Calculated properties

CuGe [No. 194], neutral vacant Cu site, in the germanium-rich limit, using a cell of 32 atoms by DFT (r2SCAN) -> E_f 0.93 eV
Fe4Ni(0001) surface [No. 166], t_film = 10.0 Å by r2SCAN+rVV10 -> N(E) within ~0.2 eV of EF 1.144 states/eV per atom, spin polarisation near the Fermi level -74.46 %, maximum atom-resolved spin moment 3.022 μB
ordered Pb2CdSe2.5Te0.5 [No. 164] by rVV10 (remark: doubtful: the gap is so narrow that the bands may be inverted) -> electron effective mass m* 0.15 m_0
Y2HoCs3Se6 [No. 12] by hybrid DFT (HSE06) (remark: doubtful: it includes the strain energy of another functional's geometry) -> mixing enthalpy with respect to R-3m HoCsSe2 and R-3m YCsSe2 4.165 meV per atom
LaY4Al2 [No. 166] by HSE12s -> calculated VBM–CBM gap 0.00 eV
VW [No. 221], neutral B interstitial, in the tungsten-rich limit, using a cell of 32 atoms by DFT (PBEsol) -> E_f 0.93 eV
Fr4CuBr3 [No. 65] by DFT (r2SCAN) -> bulk modulus 10 GPa
SnBi2PbO6 [R3] by DFT (PBEsol) -> ΔEf -1.35 eV atom⁻¹
Ti6CSb2 [Fm-3m] by PET-OMat-S (machine-learned potential) -> elastic stiffness constant C44 72.48 GPa, ν (Hill average) 0.371
SrRuPb2O6(001) surface [No. 14], t_film = 8.3 Å by DFT (PBEsol) -> calculated VBM–CBM gap 0.00 eV
LaPtBN [No. 129] by PET-OMAD-S (machine-learned potential) -> bulk modulus 156 GPa
chalcopyrite CdGeAs2 [I-42d], Re substituting for Ge, 1 in 8 by hybrid DFT (HSE06) -> calculated maximum bandgap in the neighbourhood of the Fermi energy 0.222 eV, calculated ε(lowest unoccupied) − ε(highest occupied) 0.222 eV, M_tot per cell 0.998 μB, maximum atom-resolved spin moment 0.695 μB; vs experimental value: undoped CdGeAs2 (I-42d): band gap = 0.53 eV (0 K)
GeBi4Te7 [No. 164], substitutional Mg on the Bi site (site 1 of 2), 1 out of 12 by rev-vdW-DF2 -> ΔE_sub -0.57 eV
mitrofanovite Pt3Te4, substitutional B on the Te site (site 2 of 2), 1 out of 16 by DFT (LDA) (remark: doubtful: it includes the strain energy of another functional's geometry) -> ΔE_sub 2.17 eV
Ag2Cu3(100) surface [No. 123], t_film = 6.9 Å by MEAM (force field) -> surface energy σ 1.15 J m⁻²
Ta2MoN3(10-10) surface [No. 189], t_film = 13.4 Å by DFT (PBEsol) -> electron work function 4.63 eV